First-principles data

According to HISS, the (010) surface of Sc2GaAlN4 (C2/m) (7.7 Å film) has an ionization potential (IP) of 4.71 eV.

According to PBEsol+D3(BJ), the CdAlSbS (11-20) surface (R3m) (4.3 Å thin film) has an ionization potential (IP) of 5.46 eV.

According to r2SCAN+D3(BJ), a nanosheet of CaOCl (C2/m) (3-layer slab) has an ionization potential (IP) of 7.68 eV.

At the DFT-LDA level, the Cs3Bi2Cl9 (10-11) surface (P321) (10.8 Å thin film) shows an ionization potential (IP) of 6.57 eV.

At the HSE level, the BaAuSn (100) surface (Imm2) (4.9 Å thin film) (remark: doubtful: this k-mesh is coarse for a metal) shows an ionization potential (IP) of 2.86 eV.

According to WC, the (100) surface of In3PAs2 (Imm2) (8.5 Å film) has an ionization potential (IP) of 4.99 eV.

At the DFT-LDA level, the Cs4RuO4 (010) surface (C2/m) (6.6 Å thin film) shows an ionization potential (IP) of 0.67 eV.

At the r2SCAN+rVV10 level, the (100) surface of Pb3Sn2S5 (C2/m) (10.6 Å film) shows an ionization potential (IP) of 5.06 eV.